* amorphous InGaZnO4 (cooled at 3 K/ps), O atom (neighbours Ga at 1.87 Å (which has 4 O), In at 2.13 Å (5 O), Zn at 2.15 Å (5 O), In at 2.55 Å (6 O); 3.91 Å from the defect) at interstitial H (charge -1; as H on metal; nearest metals Zn at 1.6 Å, Zn at 1.8 Å, Ga at 3.0 Å, Zn at 3.4 Å and Zn at 3.4 Å): r²SCAN (remark: not checked against measurements; a learned potential made the glass; usually not the lowest form at this charge; includes a lasting rearrangement of the glass; without the cell's charged background, about 0.2 eV higher per unit of positive charge; with the core hole its sign may differ) initial-state chemical shift of the O 1s binding energy from its mean in the defect-free film 0.05 eV, O 1s binding energy shift in the initial-state approximation, relative to the same atom without the defect -0.34 eV
* amorphous In-Ga-Zn oxide (In:Ga:Zn = 10:1:1), O atom (of a hydroxyl; neighbours In at 2.24 Å (which has 5 O), In at 2.29 Å (6 O), In at 2.34 Å (6 O); H at 0.974 Å; 0.97 Å from the defect) at interstitial H (charge +1; as a hydroxyl; nearest metals In at 2.6 Å, In at 2.7 Å, In at 2.8 Å, Ga at 3.0 Å and In at 3.2 Å): r²SCAN (remark: not checked against measurements; a learned potential made the glass; without the cell's charged background, about 0.2 eV higher per unit of positive charge; with the core hole its sign may differ) initial-state chemical shift of the O 1s binding energy from its mean in the defect-free film 1.53 eV, O 1s binding energy shift in the initial-state approximation, relative to the same atom without the defect 1.92 eV
* amorphous phase of In-Ga-Zn-O with 1:1:4 cation stoichiometry, O atom (bonded to 1 In, 1 Ga and 1 Zn; 3.08 Å from the defect) at interstitial H (charge -1; as H on metal; nearest metals In at 1.8 Å, Ga at 2.4 Å, Zn at 2.6 Å, Zn at 2.7 Å and Ga at 3.3 Å): r²SCAN (remark: not checked against measurements; a learned potential made the glass; usually not the lowest form at this charge; without the cell's charged background, about 0.2 eV higher per unit of positive charge; with the core hole its sign may differ) initial-state chemical shift of the O 1s binding energy from its mean in the defect-free film -0.54 eV, O 1s binding energy shift in the initial-state approximation, relative to the same atom without the defect -0.16 eV
* amorphous In-Ga-Zn oxide (In:Ga:Zn = 2:1:3), O atom (bonded to 1 In, 1 Ga and 1 Zn; 3.20 Å from the defect) at interstitial H (charge +1; as a hydroxyl; nearest metals Zn at 2.3 Å, Zn at 2.4 Å, Ga at 2.5 Å, In at 2.9 Å and In at 2.9 Å): r²SCAN (remark: not checked against measurements; a learned potential made the glass; without the cell's charged background, about 0.2 eV higher per unit of positive charge; with the core hole its sign may differ) initial-state chemical shift of the O 1s binding energy from its mean in the defect-free film -0.55 eV, O 1s binding energy shift in the initial-state approximation, relative to the same atom without the defect 0.13 eV
* amorphous phase of In-Ga-Zn-O with 5:1:3 cation stoichiometry, O atom (bonded to 4 In; 3.73 Å from the defect) at an O vacancy holding one H (charge +1; as H on metal; the missing O was bonded to 2 In, 1 Ga and 1 Zn; nearest metals In at 2.0 Å, In at 2.2 Å, Zn at 2.5 Å, Ga at 2.8 Å and Zn at 3.6 Å): r²SCAN (remark: not checked against measurements; a learned potential made the glass; the structure isn't a minimum in HSE06; without the cell's charged background, about 0.2 eV higher per unit of positive charge; with the core hole its sign may differ) initial-state chemical shift of the O 1s binding energy from its mean in the defect-free film -0.25 eV, O 1s binding energy shift in the initial-state approximation, relative to the same atom without the defect 0.07 eV
* amorphous phase of In-Ga-Zn-O with 2:1:1 cation stoichiometry, O atom (bonded to 3 In and 1 Zn; 3.06 Å from the defect) at interstitial H (charge -1; as a hydroxyl; nearest metals In at 2.5 Å, In at 2.7 Å, Zn at 2.8 Å, Zn at 2.8 Å and In at 2.9 Å): r²SCAN (remark: not checked against measurements; a learned potential made the glass; the structure isn't a minimum in HSE06; metals trap two of the electrons, and in HSE06 such forms are almost never as stable as charge +1; includes a lasting rearrangement of the glass; without the cell's charged background, about 0.2 eV higher per unit of positive charge; with the core hole its sign may differ) initial-state chemical shift of the O 1s binding energy from its mean in the defect-free film 0.12 eV, O 1s binding energy shift in the initial-state approximation, relative to the same atom without the defect 0.37 eV
* amorphous InGaO_x (In/Ga = 2/1), O atom (bonded to 2 In and 1 Ga; 2.66 Å from the defect) at interstitial H (charge +1; as a hydroxyl; nearest metals In at 2.6 Å, In at 2.6 Å, In at 2.9 Å, In at 3.2 Å and Ga at 3.4 Å): r²SCAN (remark: not checked against measurements; a learned potential made the glass; without the cell's charged background, about 0.2 eV higher per unit of positive charge; with the core hole its sign may differ) initial-state chemical shift of the O 1s binding energy from its mean in the defect-free film -0.40 eV, O 1s binding energy shift in the initial-state approximation, relative to the same atom without the defect -0.01 eV
* amorphous phase of In-Ga-Zn-O with 1:3:2 cation stoichiometry, O atom (bonded to 2 Ga and 1 Zn; to 3 Ga and 1 Zn without the defect; 3.03 Å from the defect) at an O vacancy holding one H (charge -1; as H on metal; the missing O was bonded to 2 In, 1 Ga and 1 Zn; nearest metals In at 2.0 Å, In at 2.2 Å, Ga at 2.2 Å, Zn at 2.3 Å and Ga at 3.5 Å): r²SCAN (remark: not checked against measurements; a learned potential made the glass; metals trap two of the electrons, and in HSE06 such forms are almost never as stable as charge +1; without the cell's charged background, about 0.2 eV higher per unit of positive charge; with the core hole its sign may differ) initial-state chemical shift of the O 1s binding energy from its mean in the defect-free film 0.11 eV, O 1s binding energy shift in the initial-state approximation, relative to the same atom without the defect -0.01 eV
* amorphous phase of In-Ga-Zn-O with 1:1:2 cation stoichiometry, O atom (bonded to 2 In and 1 Zn; to 2 In and 2 Zn without the defect; 3.03 Å from the defect) at interstitial H (charge -1; as a hydroxyl; nearest metals In at 2.5 Å, In at 2.6 Å, In at 2.8 Å, Zn at 2.8 Å and Ga at 3.0 Å): r²SCAN (remark: not checked against measurements; a learned potential made the glass; metals trap two of the electrons, and in HSE06 such forms are almost never as stable as charge +1; includes a lasting rearrangement of the glass; without the cell's charged background, about 0.2 eV higher per unit of positive charge; with the core hole its sign may differ) initial-state chemical shift of the O 1s binding energy from its mean in the defect-free film -0.67 eV, O 1s binding energy shift in the initial-state approximation, relative to the same atom without the defect -0.02 eV
* amorphous InGaO_x (In/Ga = 1/1), O atom (bonded to 3 In and 1 Ga; 3.19 Å from the defect) at an O vacancy holding two H (charge +2; as one H on metal and a hydroxyl; the missing O was bonded to 1 In and 2 Ga; nearest metals In at 2.0 Å, Ga at 2.2 Å, Ga at 2.2 Å, Ga at 3.2 Å and In at 3.3 Å): r²SCAN (remark: not checked against measurements; a learned potential made the glass; the structure isn't a minimum in HSE06; without the cell's charged background, about 0.2 eV higher per unit of positive charge; with the core hole its sign may differ) initial-state chemical shift of the O 1s binding energy from its mean in the defect-free film 0.21 eV, O 1s binding energy shift in the initial-state approximation, relative to the same atom without the defect -0.03 eV
* amorphous In2O3, O atom (of a hydroxyl; neighbours In at 2.17 Å (which has 6 O), In at 2.37 Å (6 O), In at 2.45 Å (5 O); H at 0.976 Å; 0.98 Å from the defect) at an O vacancy holding two H (charge +2; as one H on metal and a hydroxyl; the missing O was bonded to 4 In; nearest metals In at 2.0 Å, In at 2.3 Å, In at 2.4 Å, In at 3.0 Å and In at 3.7 Å): r²SCAN (remark: not checked against measurements; a learned potential made the glass; without the cell's charged background, about 0.2 eV higher per unit of positive charge; with the core hole its sign may differ) initial-state chemical shift of the O 1s binding energy from its mean in the defect-free film 1.11 eV, O 1s binding energy shift in the initial-state approximation, relative to the same atom without the defect 1.40 eV
* amorphous In-Zn oxide (In:Zn = 5:1), O atom (bonded to 3 In and 1 Zn; 3.97 Å from the defect) at an O vacancy holding one H (charge -1; as H on metal; the missing O was bonded to 3 In; nearest metals In at 1.9 Å, In at 2.0 Å, In at 2.4 Å, In at 2.7 Å and Zn at 4.0 Å): r²SCAN (remark: not checked against measurements; a learned potential made the glass; the structure isn't a minimum in HSE06; it may ionize in a larger cell; metals trap two of the electrons, and in HSE06 such forms are almost never as stable as charge +1; without the cell's charged background, about 0.2 eV higher per unit of positive charge; with the core hole its sign may differ) initial-state chemical shift of the O 1s binding energy from its mean in the defect-free film 0.10 eV, O 1s binding energy shift in the initial-state approximation, relative to the same atom without the defect 0.20 eV
* amorphous phase of In-Ga-Zn-O with 3:1:2 cation stoichiometry, O atom (neighbours In at 2.09 Å (which has 6 O), Zn at 2.15 Å (5 O), In at 2.21 Å (6 O), In at 2.29 Å (6 O)), pristine, quenched model 7: r²SCAN (remark: not checked against measurements; a learned potential made the glass) initial-state chemical shift of the O 1s binding energy from its mean in the defect-free film -0.30 eV
* amorphous phase of In-Ga-Zn-O with 1:2:1 cation stoichiometry, O atom (bonded to 3 Ga; 3.99 Å from the defect) at interstitial H (charge +1; as a hydroxyl; nearest metals Ga at 2.5 Å, In at 2.7 Å, Zn at 2.7 Å, In at 2.9 Å and Ga at 2.9 Å): r²SCAN (remark: not checked against measurements; a learned potential made the glass; without the cell's charged background, about 0.2 eV higher per unit of positive charge; with the core hole its sign may differ) initial-state chemical shift of the O 1s binding energy from its mean in the defect-free film 0.78 eV, O 1s binding energy shift in the initial-state approximation, relative to the same atom without the defect -0.04 eV
* amorphous phase of In-Ga-Zn-O with 1:3:6 cation stoichiometry, O atom (bonded to 2 Ga and 2 Zn; 3.01 Å from the defect) at an O vacancy holding one H (charge -1; as H on metal; the missing O was bonded to 1 In and 2 Zn; nearest metals Zn at 1.8 Å, In at 2.1 Å, Zn at 2.8 Å, Zn at 2.8 Å and Zn at 3.0 Å): r²SCAN (remark: not checked against measurements; a learned potential made the glass; it may ionize in a larger cell; metals trap two of the electrons, and in HSE06 such forms are almost never as stable as charge +1; without the cell's charged background, about 0.2 eV higher per unit of positive charge; with the core hole its sign may differ) initial-state chemical shift of the O 1s binding energy from its mean in the defect-free film 0.58 eV, O 1s binding energy shift in the initial-state approximation, relative to the same atom without the defect 0.06 eV
* amorphous InZnO_x (In/Zn = 1/1), O atom (bonded to 3 In; to 3 In and 1 Zn without the defect; 2.98 Å from the defect) at an O vacancy holding one H (charge -1; as H on metal; the missing O was bonded to 2 In and 1 Zn; nearest metals In at 1.6 Å, In at 1.8 Å, Zn at 2.3 Å, In at 3.2 Å and In at 3.3 Å): r²SCAN (remark: not checked against measurements; a learned potential made the glass; the structure isn't a minimum in HSE06; it may ionize in a larger cell; metals trap two of the electrons, and in HSE06 such forms are almost never as stable as charge +1; without the cell's charged background, about 0.2 eV higher per unit of positive charge; with the core hole its sign may differ) initial-state chemical shift of the O 1s binding energy from its mean in the defect-free film -0.15 eV, O 1s binding energy shift in the initial-state approximation, relative to the same atom without the defect -0.27 eV